DFT results

formula & system & method & distance from the Ni atom to its nearest neighbour, Te (charge 0) [Å] & displacement of the Ni atom from the lattice site (charge 0) [Å] & distance from the Ni atom to its nearest neighbour, Ge (charge -2) [Å] & displacement of the Ni atom from the lattice site (charge -2) [Å] \\
\hline
rhombohedral germanium telluride & substitutional Ni impurity at the Ge site & HSE06 & 2.68 & 0.03 & 2.40 & 2.73 \\